DFT results

LDA predicts that a neutral Ga vacancy (5-fold site) in Ca2CuGa3Al4 [P-4m2] (30-atom cell, from the pure elements) (remark: doubtful: it includes the strain energy of another functional's geometry) has a defect formation energy of 1.69 eV.
r2SCAN gives a neutral missing Ge atom (site 1 of 3) in Ge3Sb2SeTe5 [Cm] (33-atom simulation cell, with respect to the elemental phases) (remark: doubtful: it includes the strain energy of another functional's geometry) a defect formation energy of 0.07 eV.
vdW-DF-C09 gives a neutral missing Bi atom in Mg8Bi [I4/mmm] (72-atom simulation cell, Mg-rich chemical potentials) (remark: doubtful: it includes the strain energy of another functional's geometry) a defect formation energy of 1.29 eV.
HSE06 predicts that a neutral Cu interstitial in MnS2 [Pm] (24-atom cell, Mn-rich) (remark: doubtful: it includes the strain energy of another functional's geometry) has a defect formation energy of -0.31 eV.
r2SCAN+rVV10 gives a neutral Ta antisite on the Nb site in Ta2NbRh2Co7 [P4mm] (48-atom simulation cell, with respect to the elemental phases) a defect formation energy of -0.29 eV.
HSE06 predicts that a neutral Sr vacancy (12-fold site) in Sr4Nb3O10 [I4/mmm] (34-atom cell, from the pure elements) (remark: doubtful: it includes the strain energy of another functional's geometry) has a defect formation energy of 1.68 eV.
PET-MAD-S 1.6 (machine-learned potential) gives a neutral Bi vacancy in Sc4BiAs2 [P21/m] (28-atom cell, from the pure elements) a defect formation energy of 3.39 eV.
BLYP gives a neutral missing Rh atom in Ru3Rh2CoAl6 [Immm] (24-atom simulation cell, with respect to the elemental phases) (remark: doubtful: it includes the strain energy of another functional's geometry) a defect formation energy of 2.01 eV.